At the HSE06 (partly with r2SCAN force constants) + T-matrix and Boltzmann transport level, a titanium dopant on a gallium site (TiGa) in cubic GaAs (+1 charge state, excluding phonon scattering by free carriers) (remark: the same calculation in r2SCAN missed its lab check on dopants that give free carriers; the defect's scattering is probably a little low; from a small supercell, whose images affect the defect strongly) shows a lattice heat conductivity for 1 × 10¹⁷ defects per cubic centimetre at 300 K of 46.2 W/(m·K), a lattice component of the thermal conductivity at 300 K with 1 × 10¹⁸ defects per cm³ of 45.8 W/(m·K), a phonon thermal conductivity at 300 K and a defect density of 1 × 10¹⁹ cm⁻³ of 42.9 W/(m·K), a lattice thermal conductivity (LTC) with 1 × 10^20 defects/cm^3 at T = 300 K of 29.3 W/(m·K) and a lattice part of the thermal conductivity at 300 K with 1 × 10²¹ defects per cm³ of 12.1 W/(m·K).
According to HSE06 (partly with r2SCAN force constants) + T-matrix and Boltzmann transport, an iron dopant on a zinc site (FeZn) in ZnInGaO4 (R3m) (ordered cell, q = +1, 5 unpaired spins, no phonon-electron scattering, n_def = 1e20 cm⁻³, isotropic average) (remark: the same calculation in r2SCAN missed its lab check on dopants that give free carriers; the defect's scattering is probably a little low; leaves out scattering by the defect's spin or reorientation; the real, disordered material conducts heat much less well) has a lattice contribution to thermal conductivity at 300 K including boundary scattering with L_b = 20 nm of 5.63 W/(m·K), a lattice contribution to thermal conductivity at 300 K including boundary scattering with L_b = 100 nm of 10.1 W/(m·K) and a lattice contribution to thermal conductivity at 300 K including boundary scattering with L_b = 1000 nm of 17.3 W/(m·K).
According to HSE06 (partly with r2SCAN force constants) + T-matrix and Boltzmann transport, an iron dopant on a silicon site (FeSi) in 4H-SiC (4H polytype, Si(h) site, q = +1, 1 unpaired electron, no phonon-carrier scattering, directionally averaged) (remark: the same calculation in r2SCAN missed its lab check on dopants that give free carriers; the defect's scattering is probably a little low; leaves out scattering by the defect's spin or reorientation; from a small supercell, whose images affect the defect strongly) has a lattice heat conductivity for 1 × 10¹⁷ defects per cubic centimetre at 300 K of 470 W/(m·K), a lattice component of the thermal conductivity at 300 K with 1 × 10¹⁸ defects per cm³ of 460 W/(m·K), a phonon thermal conductivity at 300 K and a defect density of 1 × 10¹⁹ cm⁻³ of 392 W/(m·K), a lattice thermal conductivity (LTC) with 1 × 10^20 defects/cm^3 at T = 300 K of 231 W/(m·K) and a lattice part of the thermal conductivity at 300 K with 1 × 10²¹ defects per cm³ of 102 W/(m·K).
According to r2SCAN + T-matrix and Boltzmann transport, a fluorine dopant on an oxygen site (FO) in sapphire (Al2O3) (q = -1, F relaxed off-site to a vacancy–interstitial-like geometry, no electron–phonon scattering, defect density 1e20 cm⁻³, isotropic average) (remark: this method missed its lab check on dopants that give free carriers; the defect's scattering is probably a little low) has a lattice contribution to thermal conductivity at 300 K including boundary scattering with L_b = 20 nm of 10.6 W/(m·K), a lattice contribution to thermal conductivity at 300 K including boundary scattering with L_b = 100 nm of 15.8 W/(m·K) and a lattice contribution to thermal conductivity at 300 K including boundary scattering with L_b = 1000 nm of 21.7 W/(m·K).
According to PBEsol (partly with r2SCAN force constants) + T-matrix and Boltzmann transport, a phosphorus dopant on a magnesium site (PMg) in B1 MgO (charge +1, defect conc. 1E20 cm-3, w/o free-carrier scattering) (remark: the same calculation in r2SCAN missed its lab check on dopants that give free carriers; the defect's scattering is probably a little low) has a lattice thermal conductivity at 300 K with defect scattering from force-constant changes only of 41.5 W/(m·K).
According to PBEsol (partly with r2SCAN force constants) + T-matrix and Boltzmann transport, Zn on Cd's site in zinc-blende CdTe (F-43m) (neutral) (remark: the same calculation in r2SCAN missed its lab check; a lower structure may have been missed; this charge state may not be the stable one) has a lattice heat conductivity for 1 × 10¹⁷ defects per cubic centimetre at 300 K of 6.16 W/(m·K), a lattice component of the thermal conductivity at 300 K with 1 × 10¹⁸ defects per cm³ of 6.15 W/(m·K), a phonon thermal conductivity at 300 K and a defect density of 1 × 10¹⁹ cm⁻³ of 6.09 W/(m·K), a lattice thermal conductivity (LTC) with 1 × 10^20 defects/cm^3 at T = 300 K of 5.61 W/(m·K) and a lattice part of the thermal conductivity at 300 K with 1 × 10²¹ defects per cm³ of 3.98 W/(m·K).
At the r2SCAN + T-matrix and Boltzmann transport level, a rhenium dopant on an indium site (ReIn) in zinc-blende InP (N_defect = 1E+20 cm-3, zero defect charge) (remark: this method missed its lab check) shows a lattice contribution to thermal conductivity at 300 K including boundary scattering with L_b = 20 nm of 4.06 W/(m·K), a lattice contribution to thermal conductivity at 300 K including boundary scattering with L_b = 100 nm of 9.51 W/(m·K) and a lattice contribution to thermal conductivity at 300 K including boundary scattering with L_b = 1000 nm of 20.7 W/(m·K).
According to r2SCAN + T-matrix and Boltzmann transport, an indium dopant on an aluminum site (InAl) in wurtzite AlN (uncharged defects at 1E20/cm3, mean over crystal directions) (remark: this method missed its lab check) has a lattice contribution to thermal conductivity at 300 K including boundary scattering with L_b = 20 nm of 29.9 W/(m·K), a lattice contribution to thermal conductivity at 300 K including boundary scattering with L_b = 100 nm of 62.4 W/(m·K) and a lattice contribution to thermal conductivity at 300 K including boundary scattering with L_b = 1000 nm of 95.4 W/(m·K).
According to r2SCAN + Boltzmann transport (3- and 4-phonon and isotope scattering), zinc-blende Ge0.5Si0.5 (F-43m) (ordered approximant) (remark: not checked against measurements; the real, disordered material conducts heat much less well) has a lattice contribution to thermal conductivity at 300 K including boundary scattering with L_b = 20 nm of 10.4 W/(m·K), a lattice contribution to thermal conductivity at 300 K including boundary scattering with L_b = 100 nm of 29.5 W/(m·K) and a lattice contribution to thermal conductivity at 300 K including boundary scattering with L_b = 1000 nm of 73.0 W/(m·K).
At the r2SCAN + T-matrix and Boltzmann transport level, chromium at a substitutional site (CrC) in C (Fd-3m) (neutral charge state, spin magnetic moment 2 μ_B) (remark: this method missed its lab check; leaves out scattering by the defect's spin or reorientation) shows a lattice heat conductivity for 1 × 10¹⁷ defects per cubic centimetre at 300 K of 2320 W/(m·K), a lattice component of the thermal conductivity at 300 K with 1 × 10¹⁸ defects per cm³ of 2160 W/(m·K), a phonon thermal conductivity at 300 K and a defect density of 1 × 10¹⁹ cm⁻³ of 1510 W/(m·K) and a lattice thermal conductivity (LTC) with 1 × 10^20 defects/cm^3 at T = 300 K of 572 W/(m·K).
At the HSE06 (partly with r2SCAN force constants) + T-matrix and Boltzmann transport level, a tungsten dopant on a boron site (WB) in c-BN (defect density 1e20 cm-3, +1 charge state, 2 unpaired spins, electron-phonon scattering not included) (remark: the same calculation in r2SCAN missed its lab check on dopants that give free carriers; the defect's scattering is probably a little low; leaves out scattering by the defect's spin or reorientation; from a small supercell, whose images affect the defect strongly) shows a lattice thermal conductivity at 300 K with defect scattering from force-constant changes only of 375 W/(m·K).
According to r2SCAN + T-matrix and Boltzmann transport, Cl on As's site in zinc-blende InAs (F-43m) (charge +2, no free-carrier scattering, 1e20 defects/cm³) (remark: this method missed its lab check on dopants that give free carriers; the defect's scattering is probably a little low; the host's gap nearly or wholly closes in this functional) has a lattice thermal conductivity at 300 K with defect scattering from force-constant changes only of 10.7 W/(m·K).
According to HSE06 (partly with r2SCAN force constants) + T-matrix and Boltzmann transport, zinc in an interstitial position (Zn_{i}) in zinc-blende AlAs (F-43m) (+2 charge state, excluding phonon scattering by free carriers) (remark: the same calculation in r2SCAN missed its lab check on dopants that give free carriers; the defect's scattering is probably a little low) has a lattice heat conductivity for 1 × 10¹⁷ defects per cubic centimetre at 300 K of 99.8 W/(m·K), a lattice component of the thermal conductivity at 300 K with 1 × 10¹⁸ defects per cm³ of 97.1 W/(m·K), a phonon thermal conductivity at 300 K and a defect density of 1 × 10¹⁹ cm⁻³ of 78.8 W/(m·K), a lattice thermal conductivity (LTC) with 1 × 10^20 defects/cm^3 at T = 300 K of 38.3 W/(m·K) and a lattice part of the thermal conductivity at 300 K with 1 × 10²¹ defects per cm³ of 14.6 W/(m·K).
At the r2SCAN + T-matrix and Boltzmann transport level, an antimony dopant on a silicon site (SbSi) in beta-Si3N4 (P63/m) (charge state +1, free-carrier scattering neglected, directionally averaged) (remark: this method missed its lab check on dopants that give free carriers; the defect's scattering is probably a little low; may not be converged in the phonon mesh; this method makes the pure crystal's conductivity far too high) shows a lattice heat conductivity for 1 × 10¹⁷ defects per cubic centimetre at 300 K of 204 W/(m·K), a lattice component of the thermal conductivity at 300 K with 1 × 10¹⁸ defects per cm³ of 195 W/(m·K), a phonon thermal conductivity at 300 K and a defect density of 1 × 10¹⁹ cm⁻³ of 151 W/(m·K) and a lattice thermal conductivity (LTC) with 1 × 10^20 defects/cm^3 at T = 300 K of 71.4 W/(m·K).
At the r2SCAN + T-matrix and Boltzmann transport level, N on O's site in monoclinic HfO2 (P21/c) (threefold O site, charge -1, no free-carrier scattering, 1e20 defects/cm³, averaged over directions) (remark: this method missed its lab check on dopants that give free carriers; the defect's scattering is probably a little low; the host's anharmonic force constants fit less well than usual) shows a lattice thermal conductivity at 300 K with defect scattering from force-constant changes only of 12.7 W/(m·K).
According to HSE06 (partly with r2SCAN force constants) + T-matrix and Boltzmann transport, an antimony dopant on a gallium site (SbGa) in α-Ga2O3 (R-3c) (uncharged defects at 1E20/cm3, mean over crystal directions) (remark: the same calculation in r2SCAN missed its lab check) has a lattice thermal conductivity κ_L at 300 K in the mass-only approximation for defect scattering of 14.1 W/(m·K) and a lattice thermal conductivity at 300 K with defect scattering from force-constant changes only of 13.2 W/(m·K).
According to PBEsol (partly with r2SCAN force constants) + T-matrix and Boltzmann transport, a silicon dopant on a beryllium site (SiBe) in wurtzite BeO (P63mc) (+2 charge state, 1 × 10²⁰ defects per cm³, excluding scattering by free carriers, isotropic average) (remark: the same calculation in r2SCAN missed its lab check on dopants that give free carriers; the defect's scattering is probably a little low; the force constants are rough) has a lattice contribution to thermal conductivity at 300 K including boundary scattering with L_b = 20 nm of 43.9 W/(m·K), a lattice contribution to thermal conductivity at 300 K including boundary scattering with L_b = 100 nm of 95.8 W/(m·K) and a lattice contribution to thermal conductivity at 300 K including boundary scattering with L_b = 1000 nm of 158 W/(m·K).
According to r2SCAN + T-matrix and Boltzmann transport, an indium dopant on a gallium site (InGa) in zinc-blende GaP (F-43m) (charge state q = 0) (remark: this method missed its lab check) has a lattice heat conductivity for 1 × 10¹⁷ defects per cubic centimetre at 300 K of 104 W/(m·K), a lattice component of the thermal conductivity at 300 K with 1 × 10¹⁸ defects per cm³ of 101 W/(m·K), a phonon thermal conductivity at 300 K and a defect density of 1 × 10¹⁹ cm⁻³ of 85.1 W/(m·K), a lattice thermal conductivity (LTC) with 1 × 10^20 defects/cm^3 at T = 300 K of 51.4 W/(m·K) and a lattice part of the thermal conductivity at 300 K with 1 × 10²¹ defects per cm³ of 25.0 W/(m·K).
At the PBEsol (partly with r2SCAN force constants) + T-matrix and Boltzmann transport level, an oxygen dopant on a nitrogen site (ON) in wurtzite InN (+1 charge state, 1 × 10²⁰ defects per cm³, excluding scattering by free carriers, isotropic average) (remark: the same calculation in r2SCAN missed its lab check on dopants that give free carriers; the defect's scattering is probably a little low; the host's gap nearly or wholly closes in this functional) shows a lattice contribution to thermal conductivity at 300 K including boundary scattering with L_b = 20 nm of 11.3 W/(m·K), a lattice contribution to thermal conductivity at 300 K including boundary scattering with L_b = 100 nm of 29.6 W/(m·K) and a lattice contribution to thermal conductivity at 300 K including boundary scattering with L_b = 1000 nm of 63.1 W/(m·K).
At the r2SCAN + T-matrix and Boltzmann transport level, a zirconium dopant on a zinc site (ZrZn) in wurtzite ZnO (P63mc) (+2 charge state, 1 × 10²⁰ defects per cm³, excluding scattering by free carriers, isotropic average) (remark: this method missed its lab check on dopants that give free carriers; the change in the bonds probably reaches beyond the atoms calculated) shows a lattice thermal conductivity κ_L at 300 K in the mass-only approximation for defect scattering of 45.7 W/(m·K).
According to r2SCAN + T-matrix and Boltzmann transport, oxygen at a substitutional site (OGe) in Ge-I (off-site O (O_i-vacancy-like), q = -1, spin moment 1 μ_B per defect, n_def = 1×10²⁰ cm⁻³, carrier scattering not included) (remark: this method missed its lab check on dopants that give free carriers; leaves out scattering by the defect's spin or reorientation; rough, as an atom is too loosely held to be harmonic) has a lattice contribution to thermal conductivity at 300 K including boundary scattering with L_b = 20 nm of 5.68 W/(m·K), a lattice contribution to thermal conductivity at 300 K including boundary scattering with L_b = 100 nm of 9.18 W/(m·K) and a lattice contribution to thermal conductivity at 300 K including boundary scattering with L_b = 1000 nm of 12.7 W/(m·K).
At the PBEsol (partly with r2SCAN force constants) + T-matrix and Boltzmann transport level, a vanadium dopant on a tin site in cassiterite (SnO2) (charge state +1, free-carrier scattering neglected, directionally averaged) (remark: the same calculation in r2SCAN missed its lab check on dopants that give free carriers; the defect's scattering is probably a little low; the change in the bonds probably reaches beyond the atoms calculated) shows a lattice heat conductivity for 1 × 10¹⁷ defects per cubic centimetre at 300 K of 38.4 W/(m·K), a lattice component of the thermal conductivity at 300 K with 1 × 10¹⁸ defects per cm³ of 38.2 W/(m·K), a phonon thermal conductivity at 300 K and a defect density of 1 × 10¹⁹ cm⁻³ of 36.9 W/(m·K), a lattice thermal conductivity (LTC) with 1 × 10^20 defects/cm^3 at T = 300 K of 29.5 W/(m·K) and a lattice part of the thermal conductivity at 300 K with 1 × 10²¹ defects per cm³ of 14.6 W/(m·K).
According to HSE06 (partly with r2SCAN force constants) + Boltzmann transport (3- and 4-phonon scattering), bixbyite In2O3 (Ia-3) (remark: not checked against measurements) has an isotopically pure lattice thermal conductivity at 300 K of 12.8 W/(m·K).
At the r2SCAN + T-matrix and Boltzmann transport level, a tin dopant on a zinc site (SnZn) in zinc-blende ZnSe (charge +2, defect conc. 1E20 cm-3, w/o free-carrier scattering) (remark: this method missed its lab check on dopants that give free carriers; the change in the bonds probably reaches beyond the atoms calculated) shows a lattice thermal conductivity κ_L at 300 K in the mass-only approximation for defect scattering of 16.1 W/(m·K).